DFT results

Crystal  Symmetry  Case  Functional  Remark  Result
CsKScInCl6  R3  -  r2SCAN meta-GGA  -  direction-averaged optical dielectric constant 3.149; n∞ (orientational average) 1.774; Δn (ne − no) -0.027
Cs2 F5 Sb1  Cmcm  -  DFT (PBEsol)  -  direction-averaged optical dielectric constant 2.549; n∞ (orientational average) 1.597
Ge2 La1 O10 Sc2 Y1  C2  -  DFT (PBEsol)  -  direction-averaged optical dielectric constant 4.188; n∞ (orientational average) 2.046
Ac2O2Se  P-3m1  -  DFT (PBEsol)  -  direction-averaged optical dielectric constant 5.291; n∞ (orientational average) 2.300; Δn (ne − no) 0.019
Cs2MgIBr3  Immm  -  DFT (PBEsol)  -  direction-averaged optical dielectric constant 3.158; n∞ (orientational average) 1.777
La2Sc3In2N7  R3m  -  DFT (PBEsol)  doubtful  direction-averaged optical dielectric constant 11.37; n∞ (orientational average) 3.372
AgSc2BiSe2  I-4m2  -  r2SCAN meta-GGA  -  direction-averaged optical dielectric constant 7.520; n∞ (orientational average) 2.742
Hf1 S4 Sr2  Pbam  [010] axis strained uniaxially by -1%  r²SCAN+D3(BJ)  -  direction-averaged optical dielectric constant 5.406; n∞ (orientational average) 2.325
Ba2 Ca1 S2 Se2 Sn1  P2/m  -  DFT (PBEsol)  -  direction-averaged optical dielectric constant 7.077; n∞ (orientational average) 2.660
Fr2TlGaCl6  Fm-3m  on the lattice of Fr2TlInCl6  AK13  -  direction-averaged optical dielectric constant 2.678; n∞ (orientational average) 1.637; Δn (ne − no) 0.000
Hf2 La1 Na1 O6  R3  -  r2SCAN meta-GGA  -  direction-averaged optical dielectric constant 4.237; n∞ (orientational average) 2.058; Δn (ne − no) -0.044
Ac1 Al1 Li2 S1 Se3  Cm  -  r2SCAN meta-GGA  -  direction-averaged optical dielectric constant 5.423; n∞ (orientational average) 2.329
Na3 S3 Se1 Ta1  Cm  -  r2SCAN meta-GGA  -  direction-averaged optical dielectric constant 3.360; n∞ (orientational average) 1.833
ordered Cd0.8Mg0.2Te  I-4m2  -  DFT (PBEsol)  doubtful  direction-averaged optical dielectric constant 8.077; n∞ (orientational average) 2.842
Bi1 O1 P1 Sr4  I4mm  -  DFT (PBEsol)  doubtful  direction-averaged optical dielectric constant 8.648; Tr(κL)/3 at 300 K 1.217 W/mK; phonon thermal conductivity perpendicular to the c-axis at 300 K 1.355 W/mK; lattice thermal conductivity in the c direction at 300 K 0.940 W/mK; orientation-averaged phonon thermal conductivity at 300 K for isotopically pure material 1.219 W/mK; n∞ (orientational average) 2.941
Na1 Rh1 S2  P-3m1  -  DFT (PBEsol)  doubtful  direction-averaged optical dielectric constant 11.50; Tr(κL)/3 at 300 K 13.00 W/mK; phonon thermal conductivity perpendicular to the c-axis at 300 K 17.95 W/mK; lattice thermal conductivity in the c direction at 300 K 3.110 W/mK; orientation-averaged phonon thermal conductivity at 300 K for isotopically pure material 13.05 W/mK; n∞ (orientational average) 3.391
ordered MgAl1.5In0.5Se4  R-3m  -  AK13  -  direction-averaged optical dielectric constant 5.533; n∞ (orientational average) 2.352
Ag3 K3 Sb2  R-3m  -  DFT (PBEsol)  doubtful  direction-averaged optical dielectric constant 9.406; n∞ (orientational average) 3.067
Na5 P1 S1  P4/mmm  -  SOGGA  doubtful  direction-averaged optical dielectric constant 6.336; n∞ (orientational average) 2.517
Hf1 O6 Pt1 Sr2  C2/m  -  r2SCAN meta-GGA  -  direction-averaged optical dielectric constant 5.114; n∞ (orientational average) 2.261
Be1 Mg1 Se2  I-42d  -  DFT (PBEsol)  -  direction-averaged optical dielectric constant 5.526; n∞ (orientational average) 2.351; Δn (ne − no) -0.010
ordered Ba0.5Sr0.5Ga2O4  P-31m  -  r2SCAN meta-GGA  -  direction-averaged optical dielectric constant 3.262; n∞ (orientational average) 1.806; Δn (ne − no) -0.060
Ge1 S4 Sr2  P2_1/m  -  r²SCAN+D3(BJ)  -  direction-averaged optical dielectric constant 4.548; n∞ (orientational average) 2.133
C3 In2 N6  R-3c  -  r2SCAN meta-GGA  -  direction-averaged optical dielectric constant 3.815; n∞ (orientational average) 1.953; Δn (ne − no) 0.582